First-principles data

Q: What does r²SCAN+rVV10 give for C10H12Cl4MnN2 in P-1?
A: The mean Bader charge (N) is -1.35 e, the mean Bader charge (H) is 0.20 e, the mean Bader charge (Mn) is 1.35 e, the mean Bader charge (C) is 0.20 e and the mean Bader charge (Cl) is -0.75 e.

Task: estimate the r²SCAN result for LiC<sub>4</sub>PN<sub>4</sub>F<sub>2</sub> in #57.
Answer: mean Bader charge (Li) 0.91 e, mean Bader charge (C) 0.60 e, mean Bader charge (P) 3.59 e, mean Bader charge (N) -1.32 e and mean Bader charge (F) -0.80 e

Task: estimate the r²SCAN+rVV10 result for InKCs<sub>2</sub>Sb<sub>2</sub> in #72.
Answer: mean Bader charge (Cs) 0.70 e, mean Bader charge (K) 0.72 e, mean Bader charge (In) 0.40 e and mean Bader charge (Sb) -1.26 e

Task: estimate the r²SCAN result for Pd6AuZn5 in Immm.
Answer: mean Bader charge (Pd) -0.36 e, mean Bader charge (Au) -0.37 e and mean Bader charge (Zn) 0.51 e